[r²SCAN] an O vacancy with added 2 H near the interface of HfO2/SiO2 on Si0.75Ge0.25(001) strained to Si, 1.3 Å into the amorphous SiO2 from interface 1, the upper (001) face of Si0.75Ge0.25 against SiO2 (remark: one site in one model; not checked against measurements): binding energy (positive if bound) relative to 2 separate atoms of interstitial H 1.2 Å into the amorphous SiO2 (Fermi level at the VBM of Si0.75Ge0.25) = 1.59 eV, binding energy (positive if bound) relative to 2 separate atoms of interstitial H 1.2 Å into the amorphous SiO2 (Fermi level at mid-gap of Si0.75Ge0.25) = 1.02 eV, binding energy (positive if bound) relative to 2 separate atoms of interstitial H 1.2 Å into the amorphous SiO2 (Fermi level at the CBM of Si0.75Ge0.25) = 0.45 eV